Computed values

A surface O atom (bonded to Si, and to Hf of the adsorbate; 0.3 Å below the adsorbate-free surface's top heavy atom) beside the adsorbed product of the step O-Hf(NEtMe)3* + MeOH → O-Hf(NEtMe)2(OMe)* + HNEtMe (earlier: Hf(NEtMe)4 binds at O-H and loses NEtMe as HNEtMe) on OH-terminated α-cristobalite SiO₂(101) bearing 4.9 single Si–OH groups per square nanometer (coverage 0.61 per nm²) was studied in r2SCAN on r2SCAN+rVV10 geometries (remark: the product may have lower forms), where its initial-state Bader charge of O (no core hole) equals -1.49 e and its Bader charge of O with the core hole (hole charge included) equals -0.84 e. Trichloro(cyclopentadienyl)hafnium adsorbed on clean Cu(111) surface (0.88 nm² cell) was studied in r2SCAN+rVV10, where its molecular E_ads, negative for exothermic adsorption equals -1.17 eV. Within r2SCAN+rVV10 with HSE06 band edges, zirconium incorporated on the aluminum sublattice in aluminum antimonide (space group No. 216) (with the pure elements as reservoirs) (remark: not checked against measurements) is found to have a defect formation enthalpy with the Fermi energy at midgap of 1.22 eV and a thermodynamically stable charge state at E_F = E_VBM + E_g/2 of 1 e. the La + Pt system (two neutral atoms in free space) (lowest electronic state found, spin-unrestricted) was studied in scalar-relativistic r2SCAN, where its N↑ − N↓ at 0.4 Å separation equals 3, its N↑ − N↓ at 0.45 Å separation equals 3, its N↑ − N↓ at 0.5 Å separation equals 1, its N↑ − N↓ at 0.6 Å separation equals 3, its N↑ − N↓ at 0.8 Å separation equals 5 and its N↑ − N↓ at 0.9 Å separation equals 1. A Cl atom (bonded to Zr, and to 2 Hf of the surface) of intact adsorbed ZrCl4 on bare m-HfO₂(1̄11) surface (coverage 0.76 per nm²) was studied in PBEsol ΔSCF on r2SCAN+rVV10 geometries (remark: its lab check passed, but had no case like this; partly dissociated, with a bond stretched by over 18%), where its E_B(Cl 2p3/2) (adsorbate-free surface E_vac = 0, calibrated to one experimental line) equals 203.78 eV. the reaction H2O* + F* → HF* + OH* on Mo(111) was studied in optB88-vdW//rev-vdW-DF2 (remark: the same calculation in rev-vdW-DF2 missed its lab check; a lower minimum lies just before the saddle), where its activation energy relative to the separately adsorbed reactants equals 0.57 eV. Within ωB97M-V//r2SCAN+rVV10, the reaction O-H* + MoO2Cl2 → O-MoO2Cl* + HCl at a full inhibitor layer of hexamethyldisilazane (bound by SiMe3(NHSiMe3) + H* → SiC3H9* + SiC3H11N; 2.7 per nm²), less one molecule per cell, on amorphous Al₂O₃ film surface with an areal OH density of 7.2/nm² (1.11 nm² cell) (remark: not checked against measurements; one patch of a glass that a learned potential made; the slab has a lower form) is found to have an energy of the transition state with respect to the separated reactants of 0.04 eV, an E_TS − E_IS, with the adsorbed state as initial state (IS) of 1.30 eV, a reaction energy before product desorption, relative to the separated reactants of -0.67 eV and an overall reaction energy, separated reactants to separated products of -0.31 eV. the exchange reaction TaI₅(g) + AlH₃(g) → TaHI₄(g) + AlH₂I(g) was studied in transition-state theory with Eckart tunneling on CCSD(T)//ωB97X-D3(BJ) (remark: not checked against measurements; in ωB97M-V at 300 °C it's limited by collisions, so only an upper bound; overstated, as the saddle lies below the reactants; its basis overbinds saddles with such heavy atoms, so the barrier is probably too low), where its base-10 logarithm of the limiting high-pressure rate constant k_∞ in cm³ molecule⁻¹ s⁻¹ at 100 °C equals -9.4, its base-10 logarithm of the limiting high-pressure rate constant k_∞ in cm³ molecule⁻¹ s⁻¹ at 200 °C equals -9.3, its base-10 logarithm of the limiting high-pressure rate constant k_∞ in cm³ molecule⁻¹ s⁻¹ at 300 °C equals -9.3 and its base-10 logarithm of the limiting high-pressure rate constant k_∞ in cm³ molecule⁻¹ s⁻¹ at 400 °C equals -9.3.